formula; space group; case; method; result
Bi3SbW2O12; Cm; -; DFT (PBEsol); cell volume per atom 13.6 Å3/atom
Ge3Si8C; Cm; neutral germanium vacancy (next to 2 Ge and 2 Si), 36-atom cell, from the pure elements; DFT (PBEsol); formation energy E_f 1.45 eV